Calculated properties

VASP (PBE, half hole) run on H2N–Si–CH2–Si(O)–OH dimer configuration (strain = +0.5%) finished: N 1s shift = -0.63 eV, Si 2p shift of the right atom = 1.68 eV
r2SCAN run on ε-SnAg3 finished: net magnetic moment = 0.0 μB/atom
r2SCAN+rVV10 run on BaTh4Co4 intermetallic (Pmmn, orthorhombic) finished: net magnetic moment = 0.0 μB/atom
r2SCAN run on pyrite-type magnesium dioxide finished: density = 3.31 g/cm³, energy above competing phases = 121 meV/atom, cohesive energy = 4.33 eV/atom; vs expt.: density 3.3 g/cm³, cohesive energy 303.6 kcal/mol, or 4.388 eV per atom (single crystal, atomization enthalpy at 298.15 K)
VASP (PBEsol) run on CuAlO2, doped with 10^16.6 cm⁻³ Mg, grown at 1080 °C with anion share 0.6 and copper share 1 finished: log10 of the compensating charge per cm³ = 15.34
r2SCAN run on potassium zinc phosphide K5ZnP2 (R-3m, rhombohedral) finished: formation energy = -0.3 eV/atom
LDA run on zirconium silicon selenide (P4/nmm, tetragonal) finished: density = 6.22 g/cm³, states at Fermi level = 0.12 per eV per atom; vs expt.: density 5.98 g/cm³ (tetragonal, X-ray density)
r2SCAN run on NdOS (Cmce, orthorhombic) finished: formation energy = -2.8 eV/atom
Our DFT code (r2SCAN) run on 350 °C-annealed GaSb with an AlSb content of 40% and zinc doping of 10^19.5 cm⁻³ (growth conditions: 700 °C, anion share 1, 10^−3 bar hydrogen) finished: log10 of the holes per cm³ = 19.50, acceptor level = 0.0198 eV, log10 of the solubility per cm³ = 20.74, supersaturation = -0.685 eV
HSE06 run on LiYTe2 (P-3m1) finished: calculated band gap = 1.6 eV
r2SCAN+rVV10 run on sodium rhodium zinc arsenide NaRh2ZnAs (I4/mmm, tetragonal), (001) facet finished: surface energy = 0.4 J/m2
the study of adsorption in HSE06 (starting from r2SCAN+rVV10's structures) run on InTiSBr5 (P-1), (001) surface finished: adsorption energy of H by HSE06 = -0.07 eV